[PBE+D3] ordered GaTe0.5Se0.5 (space group No. 186), neutral Se vacancy, 32-atom cell, from the pure elements (remark: doubtful: it includes the strain energy of another functional's geometry): energy of formation = 3.08 eV
[PBEsol] zeta′-Au5Sn, neutral Au vacancy (next to 9 Au and 3 Sn), 24-atom cell, Au-rich (remark: doubtful): energy of formation = 0.37 eV
[PBE] RuRhAl2 (space group No. 123), neutral Rh on the Ru site, 32-atom cell, from the pure elements (remark: doubtful: it includes the strain energy of another functional's geometry): energy of formation = -1.07 eV
[PBE] Ge2Si (space group No. 156), neutral Si vacancy (site 2 of 2), under +4.5% of biaxial strain in the (0001) plane ({111} on the underlying cubic axes), 24-atom cell, Ge-rich (remark: doubtful: it includes the strain energy of another functional's geometry): energy of formation = 2.14 eV
[LDA] Co2NiSi6 (space group No. 12), neutral Ni vacancy, 36-atom cell, from the pure elements (remark: doubtful: it includes the strain energy of another functional's geometry): energy of formation = 2.67 eV
[SevenNet-0 (machine-learned potential)] WMoSTe3 (space group P3m1), neutral Te vacancy (site 1 of 3), under +2.4% of biaxial strain in the (0001) plane (on the ordered crystal's own axes), 24-atom cell, from the pure elements (remark: doubtful: it includes the strain energy of another functional's geometry): energy of formation = 1.94 eV
[PET-OMat-S (machine-learned potential)] NbWS2Te2 (space group No. 187), neutral S on the Te site, 24-atom cell, from the pure elements (remark: doubtful: it includes the strain energy of another functional's geometry): energy of formation = -1.33 eV
[r2SCAN] SnSi2Ge3 (space group No. 156), neutral native Sn interstitial, 24-atom cell, from the pure elements (remark: doubtful: it includes the strain energy of another functional's geometry): energy of formation = 4.46 eV
[PBE+D3(BJ)] ordered In0.75Ga0.25Se (space group No. 156), neutral Se vacancy (site 2 of 4), 32-atom cell, from the pure elements (remark: doubtful): energy of formation = 2.17 eV
[MACE-MPA-0 (machine-learned potential)] Li6ZnO4 (space group P42/nmc), neutral Zn-on-Li antisite (site 2 of 2), 44-atom cell, from the pure elements: energy of formation = 1.67 eV
[MACE-MPA-0 (machine-learned potential)] potassium tantalate (space group No. 123), neutral K vacancy, under -1% of biaxial strain in the (001) plane, 30-atom cell, from the pure elements: energy of formation = 3.40 eV
[SevenNet-0 (machine-learned potential)] ordered Ga0.5Al0.5N (space group No. 8), neutral N vacancy (site 3 of 6), 24-atom cell, from the pure elements: energy of formation = 5.86 eV
[PBEsol] Ba2LaTaO6 (space group C2/m), neutral La-on-Ba antisite, 30-atom cell, from the pure elements: energy of formation = 0.57 eV
[PBE] ZrSiS (space group Cmme), neutral Zr vacancy, under +1.6% of biaxial strain in the (110) plane, 24-atom cell, from the pure elements (remark: doubtful: it includes the strain energy of another functional's geometry): energy of formation = 4.38 eV
[PBE] Hf4N3 (space group No. 160), neutral N vacancy (site 1 of 3), 28-atom cell, Hf-rich (remark: doubtful: it includes the strain energy of another functional's geometry): energy of formation = 0.04 eV
[PBE+D3(BJ)] ordered WSe1.75Te0.25 (space group No. 6), neutral Te on the Se site (site 7 of 7), 24-atom cell, from the pure elements: energy of formation = 0.85 eV